Calculations on the reactant complex of the gas-phase abstraction Cu(iPr-amd) + NH2 → Cu(CH3CH(CH3)NC(CH2)NCH(CH3)CH3) + NH3 (doublet; iPr-amd: N,N'-diisopropylacetamidinate) with PW6B95-D3(BJ)//ωB97X-D3(BJ) (remark: not checked against measurements) yield an enthalpy change from the free reactants at 298 K of -235.9 kJ mol⁻¹.

Calculations on the gas-phase adduct of Rh(NH$_{2}$)F$_{5}$ with NH$_{3}$ preceding protonolysis to Rh(NH$_{2}$)$_{2}$F$_{4}$ and HF (spin-1/2 state) with r2SCAN-D4//ωB97X-D3(BJ) (remark: not checked against measurements; spin-contaminated) yield an enthalpy change from the free reactants at 298 K of -105.2 kJ mol⁻¹.